Calculated properties

the aqueous cleavage of the Si-Ge bond of SiH2(OH)-GeH3 (a cluster model of SiGe) by water (helped by H3PO4), 3 further explicit waters, etchant at 1 mol/L, direct path with no adduct; ωB97M-V/C-PCM//B3LYP-D4 (remark: this method missed its lab check; ωB97M-V's barriers for Ge and SiGe are far above those from measured etch rates); Gibbs energy barrier at 25 °C (largest rise from the reactants or any minimum reached first): 106.4 kJ/mol; log10 of the Eyring rate per bond in s⁻¹ (25 °C, 1 mol/L of etchant): -5.8
[Ce(H3SiO4)(H2O)7]³⁺(aq) + H3SiO4⁻(aq) ⇌ [Ce(H3SiO4)2(H2O)6]²⁺(aq) + H2O, ligand, in any protonation state: silicate; r²SCAN-D4/SMD//B3LYP-D4 with no outer waters (remark: the same calculation in ωB97M-V/SMD missed its lab check; the method's mean absolute error on like measurements is 10.1 log units); log10 of the binding constant at 25 °C: 21.0
α-quartz silica (P3_221, no. 154), Ag-on-Si substitution (Ag(Si)), charge +1, spin 1, about C1 symmetry, nucleus: Ag with 4 O at 1.89 to 2.23 Å, part of the defect, 2.23 Å from the atom with the most spin; DD-PBE0 on HSE06 geometries (remark: a lower, rearranged state exists; may be spin-contaminated); net spin on the atom (in its Voronoi cell): 0.043 electrons
tetragonal AlTiN2 (I4_1/amd, no. 141), He bound to the Al vacancy; RPBE on rescaled r²SCAN geometries (remark: not checked against measurements; the lone vacancy reconstructs, with one Ti atom moved from its own site to a site of Al); log10 of the vacancies per host atom needed to trap half of the He (100 °C): -51.6; log10 of the vacancies per host atom needed to trap half of the He (400 °C): -28.6; log10 of the vacancies per host atom needed to trap half of the He (800 °C): -18.0